Computed values

crystal  symmetry  case  functional  remark  result
BiSbTe3  P2/m, #10  Sb-site Ti, chemically ordered alloy, elemental reservoirs (Δμi = 0 for all species)  rev-vdW-DF2 with HSE06 band edges  an unsure finite-size correction; not checked against measurements  formation energy with the Fermi level at midgap -1.08 eV; q minimizing the formation energy E_f(q) at EF = Eg/2 above the VBM 1 e
amorphous Si4O5N2  -  reaction Si-N + HBr → Si-Br + H-N of one molecule with one Si-N bond, lowest found in a search over such bonds  r2SCAN on r2SCAN+rVV10 geometries  barely checked against measurements; a learned potential made the glass; probably about 0.2 eV too low, to judge by coupled cluster on molecules; the attacked bond doesn't fully break  ETS (vs. free gas + empty glass) 0.14 eV
ordered Hf0.5Zr0.5O2  Pc, #7  Hf-site Ta next to Hf-site Al, polar orthorhombic phase, Hf and Zr in alternate (001) planes, charge -1, spin 1/2, about C1 symmetry, nucleus: O with 1 Ta at 2.04 Å, 1 Zr at 2.12 Å and 1 Hf at 2.16 Å, 2.04 Å from the atom with the most spin  hybrid DFT (HSE06)  -  a_iso(¹⁷O) 4.14 MHz; anisotropic ¹⁷O hyperfine coupling constant b (A∥ = a + 2b) -3.68 MHz; nuclear quadrupole coupling constant of ¹⁷O 2.57 MHz; EFG asymmetry parameter η 0.10; net unpaired spin inside the atomic Voronoi polyhedron 0.042 electrons; site-projected net spin of s character (PAW sphere) -0.001 electrons
non-polar orthorhombic Hf0.5Zr0.5O2 (space group Pbcn) co-doped with 3.12 cat.% Ge and 3.12 cat.% Ce  -  zero pressure, one Hf15Zr15GeCeO64 SQS  r2SCAN+rVV10  not checked against measurements  short lattice constant of the pseudocubic cell 4.964 Å; intermediate pseudocubic lattice parameter 5.191 Å; longest edge of the pseudocubic cell 5.658 Å
monoclinic HfO2  P21/c, #14  Hf-site Lu next to O-site C, charge 0, spin 1/2, on the O site with 3 Hf at a mean 2.08 Å, about C1 symmetry, nucleus: Hf with 7 O at 2.04 to 2.24 Å, 3.14 Å from the atom with the most spin  hybrid DFT (HSE06)  the isotropic part lacks core polarization  isotropic hyperfine coupling constant of ¹⁷⁷Hf 24.2 MHz; dipolar ¹⁷⁷Hf hyperfine coupling constant T (A∥ = a_iso + 2T) 1.67 MHz
ferroelectric LiNbO3  R3c, #161  Li-site Cd  DD-RSH-CAM  a further charge may be stable; this method missed its lab check  most positive stable charge 1 e; lowest stable charge state q 0.00 e
intermediate in the aqueous oxidation of the Si-Si bond of SiH2F-SiH3 (a cluster model of silicon) by H2O2 with NH3  -  3 further explicit waters, etchant at 1 mol/L, its parts already together, multistep oxidation; at this point: adduct  ωB97M-V/SMD//B3LYP-D4  -  WBI of the Si–Si bond to the leaving group 0.92; net atomic charge of the silicon centre from intrinsic atomic orbitals 0.93 e; partial charge on the leaving silicon from intrinsic atomic orbital analysis 0.29 e; Wiberg bond index (WBI) for the new Si-O bond 0.44
hydroxylated hexagonal La2O3(0001), with 10.0 OH per nm²  -  O atom (in C3H7AlO; bonded to C and Al) of the adsorbed product of the step O-H* + O-AlMe(OiPr)* → (O)2Al(OiPr)* + CH4 (earlier: AlMe2(OiPr) monomer binds at O-H and loses Me as CH4), coverage 0.83 per nm²  r2SCAN on r2SCAN+rVV10 geometries  one of several forms of this termination; the surface is metastable, as it has a lower form; the product may have lower forms; a little less sure, as it converged slowly  Bader atomic charge q(O) in the core-hole final state, hole charge counted -0.78 e; adsorbate Bader electron gain in the core-hole state (overstates charge transfer) 0.14
polar o-ZrO2 with 3.12% of the cations replaced by Zn and 1.56% of the O sites left vacant as compensation  -  (001)-oriented film at +2% biaxial strain, single Zr31ZnO63 special quasirandom structure  r2SCAN+rVV10  not checked against measurements  one third of the trace of the static dielectric tensor at fixed strain 27.3; ε⊥ (static, normal to the film plane, fixed strain) 29.4; tr(ε∞)/3 4.99; εaa(0) at fixed strain, a being the long axis 22.0; static dielectric constant along b at fixed strain 30.6; static dielectric constant parallel to the polarization axis c at constant strain 29.4
Zn-doped Σ11 (332)[1-10] symmetric tilt grain boundary in fcc Cu  -  A = 1.20 nm² per solute  DFT (r2SCAN)  not checked against measurements  surface segregation energy from a substitutional site in bulk Cu, solute left at its as-cleaved site (negative if bound) -0.25 eV
ordered AlSb0.5As0.5  P-4m2, #115  Al-site Zn, alloy with ordered site occupancies  r2SCAN+rVV10 with HSE06 band edges  this method missed its lab check  most positive stable charge 0.00 e; lowest stable charge state q -1 e
the gas-phase dissociative ionization e⁻ + TiCl3(dmae) → TiCl2(dmae)⁺ + Cl + 2 e⁻  -  dmae: 2-dimethylaminoethoxo  B2GP-PLYP-D3(BJ)//ωB97X-D3(BJ)  not checked against measurements  thermochemical threshold at 0 K 10.15 eV
m-ZrO2  -  Zr-site Ni, charge -2, spin 1, about C1 symmetry, nucleus: O with 2 Zr at 2.01 to 2.09 Å and 1 Ni at 2.11 Å, 2.11 Å from the atom with the most spin  hybrid DFT (HSE06)  -  ¹⁷O HFC principal value Aii (lowest in magnitude) -16.0 MHz; intermediate-magnitude principal value of the ¹⁷O hyperfine tensor -16.1 MHz; largest-magnitude principal value of the ¹⁷O hyperfine tensor -26.6 MHz; A_iso^core(¹⁷O) 2.02 MHz
ZB GaAs  -  Ga-site Sn next to Ga-site B, charge +1, Cs symmetry, local vibrational mode: the highest of 3  DFT (r2SCAN)  -  isotopic shift Δν in the harmonic approximation (¹⁰B relative to ¹¹B at the B atom of the defect) 22.8 1/cm
CaF2 (bulk)  Fm-3m  etch reaction CaF2(s) + 2 H2(g) → CaH2(g) + 2 HF(g)  ωB97M-V//r2SCAN+rVV10  only r2SCAN+rVV10 has a lab check's verdict  overall reaction energy per removed atom 8.93 eV
Si  Fd-3m, #227  Si-site Se at a full 60° dislocation, Burgers vector 1/2⟨110⟩, line along ⟨110⟩, glide plane (111), core structure: glide set, with a 5/7 ring and its core atoms paired along the line, one defect per 15.4 Å of line  DFT (r2SCAN)  not checked against measurements  (+2/+1) transition level above the bulk valence band maximum for the defect in bulk material 0.23 eV; (+1/0) transition level above the bulk valence band maximum for the defect in bulk material 0.58 eV
aqueous cleavage of the Si-O bond of Si-OH at a bridgehead of the cage Si(OSiH2O)3SiH (a cluster model of SiO2) by OH⁻  -  associative attack at 1 molar etchant, with 3 more water molecules included explicitly  ωB97M-V/C-PCM//B3LYP-D4  this method missed its lab check  ΔGRC relative to isolated reactants (T = 25 °C) -18.1 kJ mol⁻¹; first transition-state free energy with respect to infinitely separated reactants (silicon–oxygen bond formation and hydrogen transfer, 25 °C) 43.5 kJ mol⁻¹; ΔG(INT) vs. separated reactants (adduct, 25 °C) -1.3 kJ mol⁻¹; G(TS2) − G(separated reactants) for the Si–O bond-breaking step at 25 °C 48.8 kJ mol⁻¹; free energy of the product complex with respect to the isolated reactants at 25 °C -18.8 kJ mol⁻¹
amorphous SiO2 with a surface OH density of 4.1 nm⁻²  -  band of the O-H stretch of hydrogen-bonded OH bonded to Si (the higher in wavenumber of 2 such; one mode per cell) at the reacting site after the step O-H* + Si(nPr)(OMe)3 → O-Si(OMe)3* + C3H8, 1.5 nm² supercell  DFT-PBEsol  one small patch, and a learned potential made the glass; the product may have lower forms  mean bond distance of the stretching bonds 1.001 Å
IrSi  Pnma, #62  Mo hopping between interstitial positions, b is the shortest and c the longest lattice vector  optB86b-vdW on r2SCAN geometries  not checked against measurements  energy barrier for migration parallel to [010] 1.53 eV; Em (3D) 1.69 eV; solution energy at the highest saddle point, relative to bulk Mo 4.39 eV
SiH4* → SiH3* + H* step on Si-terminated NiSi2(111) at a CH2CHCH2 precoverage of 5.2 nm⁻²  -  1.15 nm² surface supercell  harmonic transition-state theory on RPBE//rev-vdW-DF2  the surface itself rearranges; the layer has a lower arrangement that the search missed; the search may have missed a lower arrangement of the layer; the reactant is unbound in this method, so this means little  lg(k_fwd/s⁻¹) at 200 °C -9.6; lg(k_fwd/s⁻¹) at 300 °C -6.2; lg(k_fwd/s⁻¹) at 400 °C -3.7
gaseous ZrCl4(NCMe)  -  name: (acetonitrile)tetrachlorozirconium  G0W0@ωB97X-D3(BJ)//ωB97X-D3(BJ)  not checked against measurements  binding energy of occupied level 7 counted down from the HOMO, degenerate levels counted once 12.7 eV; binding energy of occupied level 8 counted down from the HOMO, degenerate levels counted once 13.0 eV; binding energy of occupied level 9 counted down from the HOMO, degenerate levels counted once 14.3 eV; binding energy of occupied level 10 counted down from the HOMO, degenerate levels counted once 16.4 eV; binding energy of occupied level 11 counted down from the HOMO, degenerate levels counted once 17.4 eV; binding energy of occupied level 12 counted down from the HOMO, degenerate levels counted once 18.8 eV
Sc,H-codoped monoclinic Hf0.5Zr0.5O2 (P21/c) with Sc on 3.12% of cation sites and H on 1.56% of anion sites  -  zero pressure, one Zr16Hf15ScO63H SQS  HSE06 on r2SCAN+rVV10 geometries  not checked against measurements  calculated band gap Eg (counting any defect levels) 5.42 eV
the gas-phase reaction HfCpCl3 + cyclo[OSiH2OSiH2OSiH2OSiH2] → Hf(OSiH2OSiH2OSiH2OSiH2(cyclo[CHCHCHCHCH]))Cl3  -  second reactant: a molecular model of a siloxane ring of four Si; surface modeled: silica  ωB97M-V//ωB97X-D3(BJ)  not checked against measurements; the new group bends back onto the metal, which a surface may not allow  ΔH of reaction at 298 K 45.0 kJ mol⁻¹
Cu_Si + H near the SiO2/Si(001) interface  -  Si side of interface 1, d = 3.6 Å  hybrid DFT (HSE06)  one site in one model  net spin magnetic moment in charge state -2 0.00 μB
Si2CN4  Aea2, #41  N-site S, at Wyckoff position 8b with 1 C neighbours, mean distance 1.21 Å, chemical potentials of 0 eV (S) and 0 eV (N) relative to their elemental phases  r2SCAN with HSE06 band edges  the host itself is unstable; the chemical potentials are unsure; not converged with the cell's size; an unsure finite-size correction; not checked against measurements  formation energy in the -3 charge state with the Fermi level at the valence band maximum 16.79 eV
Ga/Lu co-doped rocksalt AlN with 8.33% Ga and 8.33% Lu on the cation sites  -  zero pressure, one Al40Ga4Lu4N48 SQS  r2SCAN+rVV10  -  ECN(N) 5.8; average length of bonds to N 2.053 Å
TaC  Fm-3m, #225  phosphorus trapped by the carbon vacancy  DFT (r2SCAN)  not checked against measurements; the small cell strains the interstitial, raising its energy  common logarithm of the vacancy content per matrix atom that puts half of the P in P–vacancy complexes at 100 °C -73.5; common logarithm of the vacancy content per matrix atom that puts half of the P in P–vacancy complexes at 400 °C -40.3; common logarithm of the vacancy content per matrix atom that puts half of the P in P–vacancy complexes at 800 °C -24.8
dissociation of adsorbed HCHO into adsorbed HCO and H on (CH3)3CN-precovered Mo(110) (2.9 (CH3)3CN per nm²)  -  1.75 nm² surface supercell  harmonic transition-state theory on optB88-vdW//rev-vdW-DF2  the same calculation in rev-vdW-DF2 missed its lab check on clean surfaces' barriers  lg(k_fwd/s⁻¹) at 200 °C 10.2; lg(k_fwd/s⁻¹) at 300 °C 10.8; lg(k_fwd/s⁻¹) at 400 °C 11.2; log10 of the reverse reaction rate per site in s⁻¹ at unit coverages and 300 °C 6.4
BP  F-43m, #216  fully relaxed (111)[-1-12] shear deformation  DFT (r2SCAN)  -  volumetric strain at a shear strain of 1.4% 0.0 %; volumetric strain at a shear strain of 3.5% 0.0 %; volumetric strain at a shear strain of 7% 0.1 %; volumetric strain at a shear strain of 10.5% 0.1 %; volumetric strain at a shear strain of 14% 0.3 %; volumetric strain at a shear strain of 17.5% 0.5 %
amorphous In-Zn oxide (In:Zn = 2:1)  -  In atom (bonded to 6 O at 2.10 to 2.26 Å), defect-free, quenched sample 5  DFT (r2SCAN)  such values missed their lab check, which had only other elements; a learned potential made the glass  quadrupole coupling constant C_Q of ¹¹⁵In -174 MHz; EFG asymmetry parameter η 0.87
interstitial O near the amorphous-SiO2-on-amorphous-InGaZnO4 interface (model 2)  -  depth of 1.9 Å in amorphous SiO2 from interface 2, 1 O neighbor(s) in charge state +1, 1 In and 1 Si neighbor(s) in charge state -2  hybrid DFT (HSE06)  one site in one model; shallow levels aren't counted; includes a wider rearrangement of the stack; the defect moves or rebonds away from this site  q(EF = E_VBM), a-InGaZnO4 1 e; defect charge state with the Fermi level at the conduction band edge of amorphous InGaZnO4 -2 e
third transition state in the aqueous cleavage of the Si-N bond of SiH(OH)2-NHSiH3 (a cluster model of silicon nitride) by HF2⁻ with NH4⁺  -  3 further explicit waters, etchant at 1 mol/L, its parts already together, associative path; at this point: Si-N breaks  ωB97M-V/SMD//B3LYP-D4  -  Wiberg bond index of the Si–N bond to the leaving group 0.20; net atomic charge of the silicon centre from intrinsic atomic orbitals 1.67 e; partial charge on the leaving nitrogen from intrinsic atomic orbital analysis -0.98 e